r2SCAN gives oxygen vacancy occupied by one hydrogen atom in low-density amorphous InGaZnO4 (ρ = 5.24 g/cm³) (H attached to Ga at a distance of 1.60 Å, q = +1, no O closer to H than the one at 2.80 Å) (remark: a learned potential made the glass; this method's wavenumbers just missed their lab check) a highest hydrogen mode frequency, harmonic of 1736 cm^-1 and a net atomic charge of H from Bader analysis of -0.45 e.